formula, symmetry, case, functional, remark, result
InGaZnO4 in the amorphous phase, -, "O atom (bonded to 1 In, 2 Ga and 1 Zn; 2.61 Å from the defect) at an O vacancy holding one H (charge -1; as H on metal; the missing O was bonded to 3 In and 1 Zn; nearest metals Zn at 1.7 Å, In at 2.0 Å, In at 2.3 Å, In at 2.3 Å and Zn at 3.0 Å)", HSE06 on r2SCAN geometries, "such values missed their lab check; a learned potential made the glass; it may ionize in a larger cell; metals trap two of the electrons, and in HSE06 such forms are almost never as stable as charge +1", nuclear quadrupole coupling constant C_Q of ¹⁷O 0.99 MHz
4H-SiC, P63mc, "Ge on Si's site next to a vacancy of C, 4H polytype, charge +1, spin 1/2, on the hexagonal site of Si and the quasi-cubic site of C, about Cs symmetry, nucleus: Si with 3 C at 1.84 to 1.89 Å, 3.27 Å from the atom with the most spin", hybrid DFT (HSE06), the isotropic part lacks core polarization, eigenvalue of A(²⁹Si) closest to zero -72.9 MHz; ²⁹Si hyperfine parameter A_2 (principal values ordered by magnitude) -74.9 MHz; ²⁹Si A-tensor eigenvalue of greatest magnitude -115 MHz
the gas-phase dissociative ionization e⁻ + GeMe(OH)3 → Ge(OH)3⁺ + CH3 + 2 e⁻, -, -, PBE0-D3(BJ)//ωB97X-D3(BJ), not checked against measurements, thermochemical threshold at 0 K 11.09 eV
gaseous Ta(NEt2)2, -, name: bis(diethylamido)tantalum, PBE0-D3(BJ)//ωB97X-D3(BJ), not checked against measurements; a ground state's spin is unsure, adiabatic ionisation potential (AIP) for forming the rearranged cation 5.38 eV; EA_ad 0.11 eV; anion vertical electron detachment energy (VEDE) 0.25 eV
an isolated pair of neutral K and W atoms, -, "lowest electronic state found, relative to the separate atoms", scalar-relativistic PBE0, not checked against measurements, interaction energy ΔE_int at 0.7 Å 607.7 eV; interaction energy ΔE_int at 0.8 Å 367.1 eV; interaction energy ΔE_int at 0.9 Å 226.7 eV
monoclinic HfZrO4, "Pc, #7", "(v(O)–C(O)) defect complex, polar orthorhombic phase, Hf and Zr in alternate (001) planes, charge -1, spin 1/2, on the O site with 1 Hf and 2 Zr at a mean 2.11 Å and the O site with 2 Hf and 2 Zr at a mean 2.19 Å, about C1 symmetry, nucleus: Hf with 5 O at 2.08 to 2.21 Å and 1 C at 2.12 Å, 3.93 Å from the atom with the most spin", r2SCAN on HSE06 geometries, this charge is never the stable one, Voronoi spin population of the atom 0.133 electrons
hcp Ru(0001) / 3 atomic planes of Ta-terminated rock-salt TaN(111) / CsCl-type NiAl(110) junction, -, "listed from the bottom up, matched at 21:16:11 surface cells, strained by up to 2.9%, each crystal's close-packed rows turned from the last one's by 11° then 11°", DFT (PBEsol), the same calculation in r2SCAN missed its lab check; an idealized interface, work of adhesion (W_adh) of the TaN interlayer to the lower Ru 5.81 J m-2; work of adhesion between the TaN and the upper NiAl 4.29 J m-2
uncovered (111) face of rhodium, -, "Co atom (in C10H10Co2O4; bonded to 4 C and H, and to 2 Rh of the surface) of reacted dicobalt hexacarbonyl tert-butylacetylene (split into C10H10Co2O4 (on Rh) and 2 × CO (on Rh)), coverage 1.01 per nm²", r2SCAN ΔSCF on r2SCAN+rVV10 geometries, not checked against measurements; other products may be lower; less sure for a transition metal in a compound, "core-level Co 2p3/2 binding-energy shift (relative to Co bonded to 5 C and Co in gaseous CCTBA, after adding the adsorbate-free surface's work function) -2.87 eV; initial-state part of the Co 2p3/2 shift (relative to Co bonded to 5 C and Co in gaseous CCTBA, after adding the adsorbate-free surface's work function) -0.64 eV; final-state (screening) part of the Co 2p3/2 shift (relative to Co bonded to 5 C and Co in gaseous CCTBA, after adding the adsorbate-free surface's work function) -2.23 eV"
clean C54-TiSi2(001), -, "reaction aniline → NHPh* + H* (by N-H scission, with further changes of bonds), 1.57 nm² cell", rev-vdW-DF2//r2SCAN+rVV10, r2SCAN+rVV10 missed its lab check on barriers; includes a rearrangement of the surface; other bonds change too; the slab has a lower form, surface reaction barrier starting from the adsorbed state 0.96 eV
CH3OH/CoSi2(111) (Si-terminated), -, -, RPBE//rev-vdW-DF2, the same calculation in rev-vdW-DF2 missed its lab check, "adsorption energy E_ads (negative = bound) -0.05 eV; reaction energy to form it from the gases CH4, H2O and H2 1.24 eV"
cubic RuAl, "Pm-3m, #221", diffusion of interstitial nitrogen, PBEsol on rescaled r2SCAN geometries, not checked against measurements, migration energy for three-dimensional diffusion excluding zero-point energy 1.83 eV; 3D diffusion barrier with r2SCAN zero-point correction 1.80 eV
a-In-Ga-O (cation ratio In:Ga = 1:1), -, "O atom (bonded to 3 In and 1 Ga; to 2 In and 1 Ga without the defect; 2.98 Å from the defect) at an O vacancy holding two H (charge 0; as two H on metals; the missing O was bonded to 1 In and 2 Ga; nearest metals Ga at 1.9 Å, Ga at 2.0 Å, In at 2.2 Å, In at 3.2 Å and Ga at 3.2 Å)", DFT (r2SCAN), such values missed their lab check; a learned potential made the glass, nuclear quadrupole coupling constant C_Q of ¹⁷O 2.31 MHz; quadrupolar asymmetry parameter η_Q 0.54
"AlN(0001), with NH2 on three in four of the top Al atoms and NH3 on the rest", -, "C atom (bonded to 3 H and Al; one of 2 alike) of intact adsorbed AlMe2Cl, coverage 1.00 per nm²", r2SCAN on r2SCAN+rVV10 geometries, the slab has an unscreened polarization field, Bader effective charge of carbon in the ground state -0.71 e; q_Bader(C) with the core hole (hole charge included) -1.37 e; increase in the adsorbate's Bader electron population with the core hole (an overestimate of the charge transfer) 0.10; highest minus lowest initial-state C 1s core-level shift (CLS) among like atoms 0.05 eV
"Si(111), with one H on each top Si atom", -, "etch step (*Si)SiCl3 → *SiCl + SiCl2(g) (SiCl2 leaving), 1.15 nm² cell", ωB97M-V//r2SCAN+rVV10 with a CCSD(T) cluster correction, not checked against measurements, "reaction energy to the adsorbed products, before desorption 1.66 eV"
amorphous In-Zn oxide (In:Zn = 1:1), -, "Zn atom (bonded to 4 O at 1.94 to 2.05 Å), defect-free, quenched sample 2", HSE06 on r2SCAN geometries, "such values missed their lab check; a learned potential made the glass; the sign means little, as η is near 1", C_Q (e²qQ/h) of ⁶⁷Zn -16.5 MHz
Al2O3 on GaAs(001) with Ga termination, -, "Ga atom (bonded to 1 H at 1.58 Å, 1 O at 1.93 Å and 2 As at 2.41 to 2.44 Å; 0.8 Å into the GaAs from the interface) in a stack", PBEsol ΔSCF on HSE06 geometries, atoms' shifts narrowly missed their lab check; one small model of the interface, Ga 2p XPS peak shift toward higher binding energy from the average position inside the GaAs -0.11 eV; initial-state contribution to the Ga 2p core-level shift relative to the mean line inside the GaAs -0.50 eV; electronic relaxation contribution to the Ga 2p BE shift from the average over interior gallium atoms of the GaAs 0.39 eV
gas-phase DI process e⁻ + Al(SiCl3)Cl2 → 2e⁻ + AlCl2⁺ + SiCl3, -, -, PBE0-D3(BJ)//ωB97X-D3(BJ), not checked against measurements, thermochemical threshold at 0 K 10.82 eV
α-AlF3(11-20), -, "ligand transfer F* + TiCl4 → Cl* + TiFCl3, which hands Cl to a top Al atom (originally bonded to 5 F), 1.39 nm² cell", ωB97M-V//r2SCAN+rVV10, r2SCAN+rVV10 missed its lab check on barriers; a higher saddle may lie on the way; a lower path may exist, "relative energy of the transition state, with the separated reactants as zero -1.16 eV; reverse activation energy from the adsorbed products 0.48 eV; overall barrier including desorption (largest rise from any state to a later one) 1.64 eV"
the gas-phase dissociative electron attachment e⁻ + SnCl2(thf) → SnCl(thf)⁻ (as loosely held pieces) + Cl, -, thf: tetrahydrofuran, B2GP-PLYP-D3(BJ)//ωB97X-D3(BJ), not checked against measurements, thermochemical threshold at 0 K 3.21 eV
gas-phase EI fragmentation pathway SCl2 + e⁻ → SCl + Cl⁺ + 2e⁻, -, -, CCSD(T)//ωB97X-D3(BJ), not checked against measurements, thermochemical threshold at 0 K 15.42 eV
non-crystalline In–Ga–Zn oxide with [In]:[Ga]:[Zn] = 2:1:3, -, "Ga atom (neighbours O at 1.86, 1.90, 1.92, 2.03 and 2.05 Å; nearest metal Zn at 2.70 Å; 3.94 Å from the defect) at interstitial H (charge +1; as a hydroxyl; nearest metals Zn at 2.5 Å, In at 2.7 Å, In at 2.7 Å, In at 2.7 Å and Zn at 2.9 Å)", LAK ΔSCF on r2SCAN geometries, "not checked against measurements; a learned potential made the glass; includes a lasting rearrangement of the glass; without the cell's charged background, about 0.2 eV higher per unit of positive charge", Ga 2p core-level shift (CLS) from the mean Ga binding energy in the pristine film 0.12 eV
clean (110) facet of Mo, -, "reaction [C5H14NSi]* + Mo(NMe2)4 → NMe2* + [C5H14NSi]Mo(NMe2)3* (Mo(NMe2)4 = tetrakis(dimethylamido)molybdenum) at a full inhibitor layer of (dimethylamino)trimethylsilane (bound by SiMe3(NMe2) → SiC5H14N* + ½ H2; 2.0 per nm²), 1.54 nm² cell", rev-vdW-DF2//r2SCAN+rVV10, not checked against measurements; an unconfirmed saddle, "transition-state level, with the zero of energy at the separated reactants 1.48 eV; surface reaction barrier starting from the adsorbed state 2.01 eV"
sinoite (Si2N2O), -, "(N(O)–F(O)) defect complex, charge 0, atom: Si with 4 N at 1.62 to 1.79 Å, 1.6 Å from the defect", DFT (r2SCAN), -, ground-state partial charge on silicon from Bader analysis 3.08 e; Δq_Bader(Si) relative to the pristine bulk -0.05 e
"near-interface As dangling bond backed by Al, Ga and In (one each) in an Al2O3 on As-terminated In0.5Ga0.5As(001) stack", -, "0.8 Å into the In0.5Ga0.5As from interface 2, the lower As-terminated (001) face of In0.5Ga0.5As against Al2O3, Fermi level at the VBM of In0.5Ga0.5As, against H2 molecules", hybrid DFT (HSE06), one site in one model; the defect moves or rebonds away from this site; not checked against measurements, E_form(q = +1) with respect to the H-passivated site -0.21 eV
V adatom on free-standing 1H-MoS2 monolayer with a θ = 21.8° 5-7 tilt GB featuring S-S bonds, -, where it lands, r2SCAN+rVV10, this method missed its lab check, out-of-plane distance from the centre plane of the sheet 1.61 angstrom
β-Si3N4, -, "Fe(i) center, net spin 2 μB at charge 0 and 3 μB at charge -1, in a metastable form at charge -1", DD-r2SCAN + one-dimensional multiphonon theory with HSE06 coupling, "other routes probably dominate; such values missed their lab check badly, and real capture can be far faster", "electron-capture cross section of the 0 charge state at 300 K, direct multiphonon process 2e-16 cm²"
"atomic H adsorbed on fluorinated bixbyite Y2O3(111), with 9.3 F per nm²", -, coverage 0.52 per nm², r2SCAN+rVV10, "not checked against measurements; a self-trapped state could be lower; the gap nearly closes, so it's sensitive to the cell and method; one of several forms of this termination", "adsorption energy (negative if bound) -0.87 eV; adsorption energy E_ads, with ½ E(H2) as the adsorbate reference 1.47 eV"
"bare buckled-dimer Ge(100), p(2×2) cell, following oxygen adsorption to 18.8 × 10¹⁴ cm⁻²", -, 1.28 nm² cell, HSE06//r2SCAN+rVV10, "a rebuilt layer, which a real surface needn't reach; r2SCAN+rVV10 missed its lab check on level shifts", "shift of the vacuum level from the unmodified surface, relative to the potential deep in the slab 1.15 eV"
P21/c monoclinic ZrO2 with cation-site Al (6.25%) and anion-site F (3.12%), -, "stress-free, one quasi-random Zr30Al2O62F2 cell", DFT (LDA), not checked against measurements, ε_∞ (mean) 5.12
gas-phase reaction Sb(NHMe)3 → SbH(NHMe)2 + HN=CH2, -, -, r2SCAN-D4//PBE0-D3(BJ), not checked against measurements, reaction enthalpy ΔH_r at T = 298 K 126.7 kJ mol⁻¹
amorphous In-Ga-Zn oxide (In:Ga:Zn = 5:1:3), -, metal with a share of the trapped electrons at interstitial H (charge -1; with two electrons trapped on metals), DFT (r2SCAN), "such values missed their lab check, which had only other elements; a learned potential made the glass; most sites may ionize in a larger cell; some sites aren't minima in HSE06; most sites include a lasting rearrangement of the glass; most sites are probably less stable than at charge +1", "average absolute ¹¹⁵In quadrupole coupling constant C_Q over 21 sites occupied by In 240 MHz; ¹¹⁵In nuclear quadrupole coupling constant C_Q (absolute value, minimum over 21 indium sites) 121 MHz; ¹¹⁵In C_Q magnitude (max. of 21 In sites) 422 MHz; 1σ spread in the magnitude of C_Q(¹¹⁵In) across 21 In sites 73 MHz; ¹¹⁵In NMR quadrupolar coupling magnitude abs(C_Q), averaged over the 4 sites with 3 In–O bonds each 320 MHz; ¹¹⁵In NMR quadrupolar coupling magnitude abs(C_Q), averaged over the 12 sites with 4 In–O bonds each 226 MHz"
clean (0001) facet of Ru, -, "reaction HfCp(NMe2)3 → Hf(C5H5)(NMe2)2* + NMe2* (HfCp(NMe2)3 = (cyclopentadienyl)tris(dimethylamido)hafnium) at a full inhibitor layer of HCOOH (bound by HCOOH → CHO2* + ½ H2; 7.6 per nm²), 1.57 nm² cell, gas at 10 Pa", transition-state theory on rev-vdW-DF2//r2SCAN+rVV10, "not checked against measurements; a structure isn't fully relaxed; from a constrained structure, not a true saddle; its electronic state is in doubt; the inhibitors move aside, over an unknown barrier; with estimated vibrations", log10(k/s⁻¹) from the adsorbed state at 250 °C -41.2